Within PBEsol, a P-for-O substitution (2-fold site) in BaCl2O8 [Fddd] (substitution level 1/32) (remark: doubtful: it relaxed to a cell whose proportions differ from the given one's by over 8%) is found to have a net spin magnetisation per cell of 1 μB and a largest local spin magnetic moment μ_spin of 0.347 μB. Within PBEsol, a neutral Ga vacancy in F6GaY [Fm-3m] (32 atoms per supercell) is found to have a net spin magnetisation per cell of 3 μB and a largest local spin magnetic moment μ_spin of 0.474 μB. Within PBEsol, a Bi-for-Se substitution (site 1 of 3) in Be2S4Se3Zn5 [R3m] (substitution level 1/9) (remark: doubtful: the moment doesn't fit the electron count, so bands are partly filled on this k-mesh) is found to have a net spin magnetisation per cell of 0.721 μB and a largest local spin magnetic moment μ_spin of 0.115 μB. Within PBEsol, a Mn-for-Mg substitution in CMgN2 [R-3m] (substitution level 1/8) is found to have a net spin magnetisation per cell of 5 μB and a largest local spin magnetic moment μ_spin of 4.197 μB. An As-for-C substitution in AgCNO [P21/m] (substitution level 1/8) was studied in rVV10, where its net spin magnetisation per cell equals 1 μB and its largest local spin magnetic moment μ_spin equals 0.286 μB. An Ag-for-Mo substitution in MgMoN2 [P63/mmc] (substitution level 1/8) was studied in PBEsol+SOC (remark: doubtful: the moment doesn't fit the electron count, so bands are partly filled on this k-mesh), where its net spin magnetisation per cell equals 1.681 μB, its largest local spin magnetic moment μ_spin equals 0.258 μB and its largest orbital moment magnitude on any atom equals 0.076 μB. Within r²SCAN-L, an Ag-for-Ru substitution in CrIr6Ru [P4/mmm] (substitution level 1/4) (remark: doubtful) is found to have a net spin magnetisation per cell of 5.562 μB. A neutral Sc vacancy (6-fold site) in CuS8Sc5 [F-43m] (28 atoms per supercell) was studied in BEEF-vdW (remark: doubtful: the moment doesn't fit the electron count, so bands are partly filled on this k-mesh), where its net spin magnetisation per cell equals 0.638 μB and its largest local spin magnetic moment μ_spin equals 0.118 μB. Within optPBE-vdW, Zn substituting for Cu in CsK4CuO2Se [P4/mmm] (1 in 4) (remark: doubtful: the moment doesn't fit the electron count, so bands are partly filled on this k-mesh) is found to have a net spin magnetisation per cell of 0.750 μB and a largest local spin magnetic moment μ_spin of 0.032 μB. A neutral Nb vacancy in Bi3NbO7 [C2221] (44 atoms per supercell) was studied in PBEsol, where its net spin magnetisation per cell equals 0.998 μB and its largest local spin magnetic moment μ_spin equals 0.117 μB. A Re-for-Ga substitution in GaInO3 II (12.5% Re substitution) was studied in r²SCAN (remark: doubtful), where its net spin magnetisation per cell equals 3.934 μB and its largest local spin magnetic moment μ_spin equals 3.117 μB. A Bi-for-Sn substitution in Cu2S4SnZn [I-4] (substitution level 1/5) was studied in LDA (remark: doubtful: the moment doesn't fit the electron count, so bands are partly filled on this k-mesh), where its net spin magnetisation per cell equals 0.582 μB and its largest local spin magnetic moment μ_spin equals 0.041 μB.